First-principles data

We ran RPBE//rev-vdW-DF2 on the reaction H2* → 2 H* on Rh(111) precovered with 9.9 O per nm² (1.01 nm² cell) (remark: not checked against measurements; the search may have missed a lower arrangement of the layer) and found that its reaction energy (each species adsorbed separately) is 0.26 eV.
We ran r²SCAN on Zn at the Σ19 (116)[1-10] symmetric tilt grain boundary in bcc Mo (most stable site, one solute atom per 0.61 nm²) and found that its shortest Zn-Mo distance from the solute is 2.58 Å, its Bader charge of the Zn solute is -0.46 e and its Voronoi volume of the Zn solute is 14.3 Å³.
When IrO(MeCp) adsorbed on Ir(211) is calculated with rev-vdW-DF2 (remark: this method missed its lab check), the formation energy (against Ir(s), CH4(g), H2O(g) and H2(g)) is 4.78 eV.
When a surface Cu atom (bonded to 9 Cu, and to Al of the adsorbate; level with the adsorbate-free surface's top heavy atom) beside reacted AlH3(NEtMe2) (split into C4H13AlN (on Cu) and H (on Cu)) on clean Cu(111) surface (coverage 1.14 per nm²) is calculated with PBEsol ΔSCF on r2SCAN+rVV10 geometries (remark: its lab check passed, but had no case like this; other products may be lower), the core-level Cu 2p3/2 binding energy (from the Fermi level, calibrated to one measured line) is 932.66 eV and the core-level Cu 2p3/2 binding-energy shift (relative to the substrate's own line) is -0.16 eV.
We ran harmonic transition-state theory on RPBE//rev-vdW-DF2 on the elementary step HF_ad → F_ad + H_ad on the Ru(0001) surface in the presence of 3.9 coadsorbed CO per nm² (1.02 nm² cell) and found that its log10 of the backward rate constant in s⁻¹ (300 °C, per site at unit coverages) is 4.7.
When a Ta_i center in baddeleyite-type hafnium oxide is calculated with HSE (remark: a lower state may be missing; spin-orbit coupling matters here, and is left out; less sure for a partly filled d or f shell; an unsure finite-size correction; the host's gap may be too narrow; this method missed its lab check), the transition level above valence band (+5/+4) is 2.24 eV and the transition level below conduction band (+5/+4) is 3.44 eV.
We ran PBEsol on r2SCAN+rVV10 geometries on a shorted capacitor of tetragonal (P4mm) PbTiO3 (001) between Ni-ended NiAl(001) electrodes (17 cation planes thick, ending in TiO2, CsCl-type NiAl strained to fit the film, abrupt single-domain model) (remark: the same calculation in r2SCAN+rVV10 missed its lab check; carriers spilled into the film in r2SCAN+rVV10, so barriers and fields reflect a pinned band edge, not the interface; includes any change in the interface's bonding) and found that its change in the electron barrier on polarization switching (pointing away from the electrode minus toward it) is 0.97 eV.
We ran r2SCAN+rVV10 on a free-standing (100) film of 6 cation layers cut from polar orthorhombic (Pca21) HfO2 (polar axis c, 1×2 cell, bare, doped with 1 Al for Hf and 1 interstitial H per 51 Å² cell, dopants in the second cation layer) (remark: not checked against measurements; includes a lasting rearrangement of the host) and found that its mean effective coordination number of Al is 6.0, its mean bond length of Al is 1.912 Å, its mean Bader charge of Al is 2.52 e, its shortest distance from Al to H is 2.33 Å and its mean change in the bond vectors far from the dopants is 0.02 Å.
We ran LAK on Zr3O in R32 (r2SCAN structure) and found that its product ρλ of resistivity and mean free path (constant mean free path, along a) is 62.3 ×10⁻¹⁶ Ω m², its product ρλ of resistivity and mean free path (constant mean free path, along c) is 29.2 ×10⁻¹⁶ Ω m² and its product ρλ of resistivity and mean free path (constant mean free path, from the conductivity's mean over directions) is 45.2 ×10⁻¹⁶ Ω m².
When gaseous ZrCl(NMe2) (name: chloro(dimethylamido)zirconium) is calculated with r2SCAN-D4//ωB97X-D3(BJ) (remark: not checked against measurements), the anion vertical detachment energy is 0.74 eV.
When Si nitride Si-N scission by H3PO4 (Si(NH2)3-NHSiF3 cluster, aqueous phase) (3 further explicit waters, etchant at 1 mol/L, an alternative to the lowest path found, associative path) is calculated with ωB97M-V/C-PCM//B3LYP-D4 (remark: this method missed its lab check; ωB97M-V's Si-N barriers are far below those from measured etch rates), the Gibbs energy barrier at 25 °C (largest rise from the reactants or any minimum reached first) is 140.7 kJ/mol.
When the reaction [C4H12NSi]* + Mo(C6H6)2 → [C4H12NSi]Mo(C6H6)* + C6H6 at a full inhibitor layer of bis(dimethylamino)dimethylsilane (bound by SiMe2(NMe2)2 + H* → SiC4H12N* + C2H7N; 2.1 per nm²) on amorphous SiO2 with 4.1 OH per nm² (1.45 nm² cell) is calculated with rev-vdW-DF2//r2SCAN+rVV10 (remark: not checked against measurements; a structure isn't fully relaxed; one patch of a glass that a learned potential made; the slab has a lower form), the reaction energy (from the separated reactants to the separated products) is 1.96 eV.
When a C atom (in C4F5; bonded to 2 C and F; C-C 1.33 to 1.43 Å, C-F 1.37 Å) of reacted hexafluorobutadiene (split into C4F5 (on N) and F (on Si)) on NH2/NH-terminated a-Si3N4 (4.3 NH2 nm⁻², 4.3 NH nm⁻²) (coverage 0.86 per nm²) is calculated with r2SCAN on r2SCAN+rVV10 geometries (remark: one small patch, and a learned potential made the glass; the surface is metastable, as it has a lower form; other products may be lower; less sure, as electrons probably drifted into a level that the hole pulls down), the Bader charge of C (with the core hole, counting its charge) is -0.57 e and the adsorbate's gain of Bader electrons with the core hole (which overstates the charge transfer) is 0.20.
When gaseous SiMe2(OEt)⁺ (singlet, cation of: ethoxodimethylsilicon) is calculated with ωB97X-D3(BJ), the Si-C distance (center to ligand) is 1.817 Å, the Si-O distance is 1.571 Å, the C-Si-C angle is 123 degrees, the smallest C-Si-O angle is 116 degrees and the largest C-Si-O angle is 121 degrees.
We ran ωB97M-V/SMD//B3LYP-D4 with no outer waters on the aqueous conversion of [La(C2H3O2)(H2O)8]²⁺ (tricapped trigonal prismatic, singlet, ligand bound by 1 carboxyl O) to [La(C2H3O2)(H2O)7]²⁺ (tricapped trigonal prismatic, singlet, ligand bound by 2 carboxyl O) (balanced by liquid water; ligand, in any protonation state: acetate) (remark: not checked against measurements) and found that its standard Gibbs energy change at 25 °C is -8.0 kJ/mol.
We ran optB88-vdW//rev-vdW-DF2 on SiH3SiH adsorbed on Si-terminated NbSi2(10-12) (remark: the same calculation in rev-vdW-DF2 missed its lab check) and found that its formation energy (against SiH4(g) and H2(g)) is -0.97 eV.
We ran HSE on a Fe_i center in ZnInGaO4 (indium gallium zinc oxide) in R3m (remark: a lower state may be missing; the guest may have taken a host atom's site; less sure for a partly filled d or f shell; the host's gap may be too narrow; this method missed its lab check) and found that its transition level above valence band (+3/+2) is 1.94 eV and its transition level below conduction band (+3/+2) is 1.09 eV.
We ran r2SCAN on r2SCAN+rVV10 geometries on a surface Al atom (bonded to 3 O, and to S of the adsorbate; 0.3 Å above the adsorbate-free surface's top heavy atom) beside intact adsorbed MeSH on bare α-Al2O3 (0001) substrate (coverage 0.73 per nm²) and found that its Bader charge of Al (ground state) is 2.45 e and its Bader charge of Al (with the core hole, counting its charge) is 2.84 e.
We ran PBEsol at r2SCAN's lattice on a nearest-neighbor Ag_Zn–H_i pair in wurtzite zinc oxide in P6_3mc (charge 0, Cs symmetry, local vibrational mode: the 2nd highest of 4, a bend or wag of H across its bond to O) and found that its harmonic wavenumber is 737 cm-1.
When an O atom (bonded to 2 Si at 1.62 Å with an angle of 171°; 2.2 Å from the defect's centre; 2.0 Å into the amorphous SiO2 from the interface) at an O vacancy (charge 0; 1.4 Å into the amorphous SiO2 from the interface) in a stack of SiO2 on Si(001) (model 2) is calculated with HSE (remark: one small model of the interface), the intrinsic-atomic-orbital (IAO) charge of O (ground state) is -0.93 e.
When the reactant complex of the gas-phase ligand exchange Pt(acac)2 + AlCl3 → Pt(acac)Cl + Al(acac)Cl2 (singlet; acac: acetylacetonate) is calculated with ωB97X-D3(BJ), the Pt-O distance (bond that the reaction breaks) is 2.01 Å, the Pt-O Mayer bond order (bond that the reaction breaks) is 0.94, the Al-Cl distance (bond that the reaction breaks) is 2.11 Å, the Al-Cl Mayer bond order (bond that the reaction breaks) is 1.11, the Pt-Cl distance (bond that the reaction forms) is 3.41 Å and the Pt-Cl Mayer bond order (bond that the reaction forms) is 0.05.
We ran DFT-LDA on a stack of α-In2Se3-type In2S3 (fourfold side down), α-In2Se3-type In2S3 (fourfold side up) and α-In2Se3-type In2S3 (fourfold side down) (bottom to top) in AbBcA BcAaB AbBcA stacking (sites lettered from the bottom, anions in capitals) (remark: not checked against measurements) and found that its lattice constant (fixed at the lone layer's) is 3.824 Å, its electrostatic potential step (vacuum above minus below) is -1535.9 mV and its out-of-plane 2D polarization (positive upward) is -13.599 pC/m.
When the aqueous SiH2(GeH3)-GeH3 + H2F3⁻ reaction (Si–Ge cleavage, SiGe cluster model) (3 further explicit waters, etchant at 1 mol/L, associative path) is calculated with PBE0-D3(BJ)/SMD//B3LYP-D4 (remark: this method missed its lab check; the change with temperature is unreliable; ωB97M-V's barriers for Ge and SiGe are far above those from measured etch rates), the log10 of the Eyring rate per bond in s⁻¹ (80 °C, 1 mol/L of etchant) is -3.0.
When Ti_Al at the 180° domain wall parallel to (10-10) in hexagonal wurtzite AlN (the zigzag inversion boundary IDB*, charge +1, one defect per 93 Å² of wall) is calculated with r2SCAN+rVV10, the shortest bond of Ti (at its best place at the wall) is 1.90 Å, the Bader charge of Ti (at its best place at the wall) is 2.06 e, the shortest bond of Ti (in its preferred domain) is 1.91 Å and the Bader charge of Ti (in its preferred domain) is 2.05 e.
When silicon-doped Hf0.5Zr0.5O2 in the polar Pca2_1 phase, Si on 3.12% of cation sites (stress-free, one quasi-random Zr16Hf15SiO64 cell, uniform polarization reversal through the tetragonal structure) is calculated with HSE06 on r2SCAN+rVV10 geometries (remark: not checked against measurements), the switching barrier is 20.9 meV per formula unit.
When Zn on Al's site in zinc-blende AlP in F-43m (charge -1) is calculated with HSE, the on-site force constant of Zn (in any direction) is 7.2 eV/Å².
We ran r2SCAN-D4//ωB97X-D3(BJ) on gaseous Ir(EtCp) (name: (ethylcyclopentadienyl)iridium) and found that its electronic energy of the singlet relative to the triplet is 0.31 eV.
When an adlayer of atomic F on Al-terminated RuAl(100) (1.07 nm² cell) is calculated with r2SCAN+rVV10//rev-vdW-DF2 (remark: not checked against measurements; the surface itself rearranges; may be far too high, as forms that rebuild the surface were set aside), the mean formation energy per adsorbate (20.5 per nm², against F2(g)) is -4.13 eV and the mean formation energy per adsorbate (21.4 per nm², against F2(g)) is -4.06 eV.
We ran transition-state theory on optB88-vdW//r2SCAN+rVV10 on the reaction MoCl5 → MoCl4* + Cl* on bare Ta(110) (1.23 nm² cell, gas at 10 Pa) (remark: r2SCAN+rVV10 missed its lab check on sticking probabilities; a lower, reacted state exists; no saddle was found; the path is probably at a poor site) and found that its log10 of the forward rate per site in s⁻¹, ignoring the reverse reaction (250 °C) is 4.1.
When the gas-phase ion-pair formation e⁻ + Mg(vinyl)2 → Mg(vinyl)⁺ + C2H3⁻ + e⁻ is calculated with B2GP-PLYP-D3(BJ)//ωB97X-D3(BJ) (remark: not checked against measurements), the thermochemical threshold energy at 0 K is 9.12 eV.
We ran rev-vdW-DF2//r2SCAN+rVV10 on the reaction PH2* → PH* + H* (decomposition of an adsorbed fragment; the group's H moves to a surface Si atom that is two bonds from its site, and its P atom bonds to a surface Si atom that is two bonds from its site) at the two atoms of one dimer (Si-PH2 and Si-H) on otherwise clean Si(001)-2×1 with an in-plane strain of +3.0% (2.51 nm² cell) (remark: r2SCAN+rVV10 missed its lab check on barriers; a bare dimer is flat rather than buckled in some state; a spin crossing wasn't calculated; its electronic state is in doubt; on this stretched face a flat dimer may be lower) and found that its activation barrier (from the start of the path) is 0.75 eV and its overall barrier (largest rise from any state to a later one) is 1.10 eV.
When O vacancy near the amorphous HfO2/amorphous InGa3Zn2O8 interface (1.7 Å into the amorphous InGa3Zn2O8 from interface 2, at a site bonded to 2 Ga + 1 In + 1 Zn) is calculated with HSE (remark: one site in one model; one charge is only metastable; the glass itself may hold the carrier; a nearby site is lower; a lower state of another sort isn't counted; not converged with the cell's size; a lower structure may be missing; this method missed its lab check), the transition level above valence band of amorphous InGa3Zn2O8 (+2/+1) is 3.54 eV, the transition level below conduction band of amorphous InGa3Zn2O8 (+2/+1) is -0.68 eV, the transition level above valence band of amorphous HfO2 (+2/+1) is 3.42 eV and the transition level below conduction band of amorphous HfO2 (+2/+1) is 2.13 eV.